Calculations on KNa2Cd3P3 (space group P63/mcm, no. 193) with r2SCAN yield a calculated density of 3.86 g/cm^3, a ΔE vs. competing phases of 55 meV atom⁻¹ and a cohesive energy of 2.23 eV atom⁻¹.

Calculations on B2 FeCo (space group Pm-3m, no. 221) with PBE yield a maximum on-site magnetic moment of 2.81 Bohr magnetons, a volume magnetization μ0M of 2.30 T, a magnitude of the spin polarisation of the Fermi-level density of states of 58 % and an energy gain of the FM state over the most stable alternative spin configuration of 223 meV per magnetic atom. Measurements on it find an ordered moment of 3.05 μB (ordered CsCl type, for Fe, approximate) and a saturation magnetisation of 2.433 T (wairauite).

Calculations on trirutile-type LiMgFeF6 (space group P42nm, no. 102) with r2SCAN+U (remark: the magnetic order is undecided) yield a net magnetic moment μ of 0.56 Bohr magnetons per atom.

With r2SCAN+rVV10, we obtain for SrI2 (space group I41/amd, no. 141) a formation energy from the elements of -1.89 eV atom⁻¹. When SrI2 (SrI2 type) is measured, the formation enthalpy is -1.94 eV/atom.

Calculations on BaInSn (space group P3m1, no. 156) with r2SCAN yield a net magnetic moment μ of 0.00 Bohr magnetons per atom.

Calculations on RbCoCrF6 (space group F-43m, no. 216) with r2SCAN yield a net magnetic moment μ of 0.00 Bohr magnetons per atom.

With PBE with spin-orbit coupling, by independent particles and with the shift to HSE06's gap, we obtain for BiTeI (space group P3m1, no. 156) (gap: HSE06, wavelength: 589, thickness: 500) an ion-clamped dielectric constant (independent-particle approximation, SOC included) of 16.09.

Calculations on cubic perovskite CsYbF3 (space group Pm-3m) with PBE0 yield a theoretical minimum direct energy gap of 2.56 eV, a calculated density of 6.01 g/cm^3 and a ΔE vs. competing phases of -15 meV atom⁻¹.

With r2SCAN+rVV10, we obtain for AgAlCl4 (space group P21/c, no. 14) an atomic volume of 25.0 A^3/atom.

With r2SCAN, we obtain for SrCdPb (space group C2/m, no. 12) an atomic volume of 30.9 A^3/atom.

With r2SCAN+U, we obtain for Cr3GeO6 (space group R-3, no. 148) a calculated density of 4.86 g/cm^3 and a ΔE vs. competing phases of 20 meV atom⁻¹.

With r2SCAN+U, we obtain for V8O9 (space group P-1) a calculated density of 5.28 g/cm^3 and a ΔE vs. competing phases of 5 meV atom⁻¹.

With r2SCAN, we obtain for MgFe2SiN4 (space group Pmn21) a maximum on-site magnetic moment of 3.40 Bohr magnetons, a volume magnetization μ0M of 0.00 T and an energy gain of the FM state over the most stable alternative spin configuration of -508 meV per magnetic atom.

Calculations on TiOF (space group Pmn21, no. 31) with r2SCAN+U yield a formation energy from the elements of -3.40 eV atom⁻¹.

With r2SCAN, we obtain for zeta′-Au5Sn a bulk modulus B of 130 GPa.

With r2SCAN, we obtain for ZrRhZn2 (space group Fm-3m, no. 225) a net magnetic moment μ of 0.00 Bohr magnetons per atom.